First-principles data

InP, defect pair of cadmium at the indium position and nitrogen at the phosphorus position, -1 charge state, C_3v configuration by RPBE at r2SCAN's lattice -> mean distance from N to 3 In neighbours (for the defect's N, 64-site cell, one k-point) 2.218 Å